Within HSE06, Cd at the Sn position in rutile tin dioxide (space group P4$_{2}$/mnm, #136) (charge -1, spin 1/2, about C2h symmetry, nucleus: O with 2 Sn at 2.01 Å and 1 Cd at 2.16 Å, 3.05 Å from the atom with the most spin, mean of 2 alike) is found to have a ¹⁷O principal hyperfine coupling constant (smallest in magnitude) of -8.43 MHz, an intermediate-magnitude principal value of the ¹⁷O hyperfine tensor of -9.11 MHz, a largest-magnitude principal value of the ¹⁷O hyperfine tensor of -54.0 MHz and a core contribution to the ¹⁷O Fermi contact term of 12.7 MHz.
Within HSE06, Sc at the Hf position neighboring F at the O position in ordered Hf$_{0.5}$Zr$_{0.5}$O$_{2}$ (space group Pc, #7) (polar orthorhombic phase, Hf and Zr in alternate (001) planes, charge +1, spin 1/2, on the O site with 2 Hf and 1 Zr at a mean 2.11 Å, about C1 symmetry, nucleus: O with 2 Zr at 2.03 to 2.27 Å and 1 Hf at 2.12 Å, 2.56 Å from the atom with the most spin) (remark: a lower, rearranged state exists) is found to have a ¹⁷O principal hyperfine coupling constant (smallest in magnitude) of 1.57 MHz, an intermediate-magnitude principal value of the ¹⁷O hyperfine tensor of 1.95 MHz, a largest-magnitude principal value of the ¹⁷O hyperfine tensor of -48.2 MHz and a core contribution to the ¹⁷O Fermi contact term of 14.1 MHz.
Within HSE06, interstitial Rh in α-Al2O3 (space group R-3c) (charge +2, spin 1/2, about Ci symmetry, nucleus: O with 4 Al at 1.88 to 2.08 Å and 1 Rh at 2.16 Å, 2.16 Å from the atom with the most spin, mean of 2 alike) is found to have a ¹⁷O principal hyperfine coupling constant (smallest in magnitude) of -62.9 MHz, an intermediate-magnitude principal value of the ¹⁷O hyperfine tensor of -63.2 MHz, a largest-magnitude principal value of the ¹⁷O hyperfine tensor of -126 MHz and a core contribution to the ¹⁷O Fermi contact term of 16.5 MHz.
Within HSE06, La at the Zr position in zircon-type ZrSiO$_{4}$ (charge +1, spin 1, about C1 symmetry, nucleus: O with 1 Si at 1.66 Å and 2 Zr at 2.20 to 2.30 Å, 2.26 Å from the atom with the most spin) (remark: the defect's images may have set the spin's place) is found to have a ¹⁷O principal hyperfine coupling constant (smallest in magnitude) of 1.31 MHz, an intermediate-magnitude principal value of the ¹⁷O hyperfine tensor of 2.06 MHz, a largest-magnitude principal value of the ¹⁷O hyperfine tensor of -84.5 MHz and a core contribution to the ¹⁷O Fermi contact term of 24.3 MHz.
Al on Hf's site next to interstitial H in HfO2 (space group Pca21) (charge -1, spin 1/2, about C1 symmetry, nucleus: O with 4 Hf at 2.10 to 2.27 Å, 2.27 Å from the atom with the most spin) was studied in HSE06 (remark: this charge is never the stable one; the electron may be partly the host's own), where its ¹⁷O principal hyperfine coupling constant (smallest in magnitude) equals -6.34 MHz, its intermediate-magnitude principal value of the ¹⁷O hyperfine tensor equals -6.89 MHz, its largest-magnitude principal value of the ¹⁷O hyperfine tensor equals -27.1 MHz and its core contribution to the ¹⁷O Fermi contact term equals 4.47 MHz.
Within HSE06, Fe on La's site in hexagonal La2O3 (space group P-3m1) (charge 0, spin 5/2, about C3v symmetry, nucleus: O with 5 La at 2.41 to 2.82 Å, 3.53 Å from the atom with the most spin, mean of 3 alike) is found to have a ¹⁷O principal hyperfine coupling constant (smallest in magnitude) of 0.21 MHz, an intermediate-magnitude principal value of the ¹⁷O hyperfine tensor of 0.22 MHz, a largest-magnitude principal value of the ¹⁷O hyperfine tensor of -0.62 MHz and a core contribution to the ¹⁷O Fermi contact term of 0.06 MHz.
Al on Y's site next to interstitial H in cubic Y2O3 (space group Ia-3) (charge +2, spin 1/2, on the Y site with 6 O at a mean 2.28 Å, about C1 symmetry, nucleus: O with 1 Al at 1.82 Å and 3 Y at 2.38 to 2.60 Å, 2.93 Å from the atom with the most spin) was studied in HSE06, where its ¹⁷O principal hyperfine coupling constant (smallest in magnitude) equals 1.63 MHz, its intermediate-magnitude principal value of the ¹⁷O hyperfine tensor equals 1.85 MHz, its largest-magnitude principal value of the ¹⁷O hyperfine tensor equals -17.9 MHz and its core contribution to the ¹⁷O Fermi contact term equals 5.38 MHz.
Within HSE06, Ru at the Ge position in rutile germanium dioxide (space group P4$_{2}$/mnm, #136) (charge +1, spin 3/2, about D2h symmetry, nucleus: O with 2 Ge at 1.90 to 1.95 Å and 1 Ru at 1.91 Å, 1.91 Å from the atom with the most spin, mean of 4 alike) is found to have a ¹⁷O principal hyperfine coupling constant (smallest in magnitude) of -0.20 MHz, an intermediate-magnitude principal value of the ¹⁷O hyperfine tensor of 5.32 MHz, a largest-magnitude principal value of the ¹⁷O hyperfine tensor of -16.4 MHz and a core contribution to the ¹⁷O Fermi contact term of 6.04 MHz.
S at the O position neighboring Li at the Zn position in B4 zinc oxide (charge 0, spin 1/2, about Cs symmetry, nucleus: O with 1 Li at 1.88 Å and 3 Zn at 1.94 to 1.95 Å, 3.17 Å from the atom with the most spin) was studied in HSE06 (remark: this charge is never the stable one), where its ¹⁷O principal hyperfine coupling constant (smallest in magnitude) equals -1.59 MHz, its intermediate-magnitude principal value of the ¹⁷O hyperfine tensor equals -1.61 MHz, its largest-magnitude principal value of the ¹⁷O hyperfine tensor equals -33.7 MHz and its core contribution to the ¹⁷O Fermi contact term equals 9.17 MHz.
A vacant Si site neighboring P at the Si position in zircon-type hafnium silicate (charge 0, spin 1/2, about C1 symmetry, nucleus: O with 2 Hf at 1.94 to 1.97 Å, 2.5 Å from the atom with the most spin) was studied in HSE06, where its ¹⁷O principal hyperfine coupling constant (smallest in magnitude) equals -12.5 MHz, its intermediate-magnitude principal value of the ¹⁷O hyperfine tensor equals -12.6 MHz, its largest-magnitude principal value of the ¹⁷O hyperfine tensor equals -28.8 MHz and its core contribution to the ¹⁷O Fermi contact term equals 4.09 MHz.
Within HSE06, W at the Ti position in tetragonal strontium titanate (space group I4/mcm, #140) (charge +1, spin 1/2, about C1 symmetry, nucleus: O with 1 W at 1.94 Å, 1 Ti at 2.03 Å and 2 Sr at 2.73 to 2.77 Å, 1.94 Å from the atom with the most spin) (remark: some of the distortion may be the host's own) is found to have a ¹⁷O principal hyperfine coupling constant (smallest in magnitude) of 5.75 MHz, an intermediate-magnitude principal value of the ¹⁷O hyperfine tensor of 6.73 MHz, a largest-magnitude principal value of the ¹⁷O hyperfine tensor of -8.47 MHz and a core contribution to the ¹⁷O Fermi contact term of 2.62 MHz.
Within HSE06, Hg on Ga's site in beta-Ga2O3 (space group C2/m) (charge +1, spin 1, on the Ga site with 6 O at a mean 2.00 Å, about Cs symmetry, nucleus: O with 2 Ga at 1.83 Å and 1 Hg at 2.09 Å, 2.09 Å from the atom with the most spin) is found to have a ¹⁷O principal hyperfine coupling constant (smallest in magnitude) of -19.0 MHz, an intermediate-magnitude principal value of the ¹⁷O hyperfine tensor of -19.5 MHz, a largest-magnitude principal value of the ¹⁷O hyperfine tensor of -62.3 MHz and a core contribution to the ¹⁷O Fermi contact term of 11.6 MHz.
Within HSE06, Nb at the Zr position neighboring La at the Zr position in m-zirconia (charge -1, spin 1/2, about C1 symmetry, nucleus: O with 3 Zr at 2.08 to 2.35 Å, 1 Nb at 2.25 Å and 1 O at 2.39 Å, 2.25 Å from the atom with the most spin) is found to have a ¹⁷O principal hyperfine coupling constant (smallest in magnitude) of 2.18 MHz, an intermediate-magnitude principal value of the ¹⁷O hyperfine tensor of 4.01 MHz, a largest-magnitude principal value of the ¹⁷O hyperfine tensor of -6.00 MHz and a core contribution to the ¹⁷O Fermi contact term of 0.98 MHz.
Al on Si's site next to Zr on Si's site in α-quartz SiO2 (space group P3221) (charge 0, spin 1/2, about C1 symmetry, nucleus: O with 2 Si at 1.61 to 1.62 Å, 4.75 Å from the atom with the most spin) was studied in HSE06 (remark: HSE06, which gave the structure, may spread the hole too far), where its ¹⁷O principal hyperfine coupling constant (smallest in magnitude) equals 3.57 MHz, its intermediate-magnitude principal value of the ¹⁷O hyperfine tensor equals 3.64 MHz, its largest-magnitude principal value of the ¹⁷O hyperfine tensor equals -7.93 MHz and its core contribution to the ¹⁷O Fermi contact term equals 3.15 MHz.
Within HSE06, Ru on Ti's site in rutile TiO2 (space group P42/mnm) (charge 0, spin 1, about D2h symmetry, nucleus: O with 3 Ti at 1.94 to 1.98 Å, 4.58 Å from the atom with the most spin, mean of 8 alike) is found to have a ¹⁷O principal hyperfine coupling constant (smallest in magnitude) of 0.10 MHz, an intermediate-magnitude principal value of the ¹⁷O hyperfine tensor of 0.14 MHz, a largest-magnitude principal value of the ¹⁷O hyperfine tensor of -0.56 MHz and a core contribution to the ¹⁷O Fermi contact term of 0.12 MHz.
Within HSE06, Na at the Mg position neighboring N at the O position in B1 magnesium oxide (charge +3, spin 1/2, about C1 symmetry, nucleus: O with 1 N at 1.37 Å and 6 Mg at 2.18 to 2.47 Å, 1.37 Å from the atom with the most spin) is found to have a ¹⁷O principal hyperfine coupling constant (smallest in magnitude) of 10.6 MHz, an intermediate-magnitude principal value of the ¹⁷O hyperfine tensor of 12.9 MHz, a largest-magnitude principal value of the ¹⁷O hyperfine tensor of -72.5 MHz and a core contribution to the ¹⁷O Fermi contact term of 21.2 MHz.
Within HSE06, Ga on In's site next to interstitial O in bixbyite In2O3 (space group Ia-3) (charge +1, spin 1/2, on the In site with 6 O at a mean 2.19 Å, about C1 symmetry, nucleus: O with 1 O at 1.32 Å, 1 Ga at 2.01 Å and 1 In at 2.43 Å, part of the defect and with the most spin) is found to have a ¹⁷O principal hyperfine coupling constant (smallest in magnitude) of 48.4 MHz, an intermediate-magnitude principal value of the ¹⁷O hyperfine tensor of 51.4 MHz, a largest-magnitude principal value of the ¹⁷O hyperfine tensor of -249 MHz and a core contribution to the ¹⁷O Fermi contact term of 83.3 MHz.